First-principles data

Compound, Case, Method, Remark, Shortest P–Ru interatomic distance involving the solute [Å], Shortest P–Al interatomic distance involving the solute [Å], net atomic charge of the P solute (Bader) [e], Atomic volume of the P solute (Voronoi) [Å3]
P_Al substitutional defect at the coincidence interface between RuAl(110) and O-terminated SiO2(0001) (α-quartz), "most favorable segregation site, 1 solute per 1.26 nm², supercell with 10:6 surface cells, rotation angle 0°, in-plane strains in SiO2 of 1.1% and -1%", DFT (r2SCAN), "an idealized interface, with no sites tried inside the SiO2; the partner has distorted; may not be fully relaxed; the host has moments that may be an artifact; the interface was relaxed in a higher electronic state", 2.30, 2.79, -0.28, 12.6